First-principles data

tetragonal Mn8FeGe7N16 (P-4, tetragonal), double counting: fixed, bands: r2scan, kelvin: 900
functional: r²SCAN+DMFT at 900 K with a fixed double counting, paramagnetic, with an assumed rate for phonons
electrical resistivity ρ of the paramagnetic phase at 900 K from DMFT: 4159 micro-ohm cm
DMFT thermopower in the paramagnetic state at 900 K: -4 uV/K